Computed values

r2SCAN meta-GGA gives Sc2Co2Ga10H (Fmm2, No. 42) (nonmagnetic calculation) a formation energy of -0.33 eV per atom.
r2SCAN meta-GGA predicts that NaMgVO4 (R-3, No. 148) has a formation energy of -2.66 eV per atom.
r2SCAN meta-GGA gives BaSr3ZnF10 (I4mm, No. 107) a formation energy of -3.88 eV per atom.
r2SCAN meta-GGA predicts that RaPtP (P213, No. 198) has a formation energy of -1.11 eV per atom.
r2SCAN meta-GGA gives Sr2Y2CuGa3 (Pmm2, No. 25) a formation energy of -0.45 eV per atom.
r2SCAN meta-GGA predicts that rutile ZnF2 has a formation energy of -2.59 eV per atom. In the lab, it shows a formation enthalpy of -764.4 kJ/mol (298 K, fluorine bomb calorimetry).
r²SCAN+rVV10 predicts that CaSnS2 (P21/c, No. 14) has a formation energy of -1.44 eV per atom.
r2SCAN meta-GGA predicts that LaNi (Pm-3m, No. 221) has a formation energy of -0.17 eV per atom. As measured, LaNi (CrB type, Cmcm) has a formation enthalpy of -49.6 kJ/mol, or -0.257 eV/atom.
r2SCAN meta-GGA gives Zn3AsI3 (Amm2, No. 38) a formation energy of -0.54 eV per atom.
r²SCAN+rVV10 gives Cs3(HF2)2I (Amm2, No. 38) a formation energy of -2.30 eV per atom.
r2SCAN meta-GGA predicts that beta-PbO2 (P42/mnm, No. 136) has a formation energy of -0.96 eV per atom. When PbO2 (P42/mnm) is measured, the formation enthalpy is -277 kJ/mol (tetragonal).
optB86b-vdW gives InSnF3 (P4/nmm, No. 129) a formation energy of -2.08 eV per atom.
r2SCAN meta-GGA gives BaRhGa (P4/nmm, No. 129) a formation energy of -0.65 eV per atom.
r²SCAN+rVV10 gives CsHf3ZrN5 (Pm, No. 6) (nonmagnetic calculation) a formation energy of -1.72 eV per atom.
r²SCAN+rVV10 gives Rh2TlP2 (I4/mmm, No. 139) a formation energy of -0.52 eV per atom.
r2SCAN meta-GGA predicts that BaIr2Al4 (I4/mcm) (no spin) has a formation energy of -0.72 eV per atom.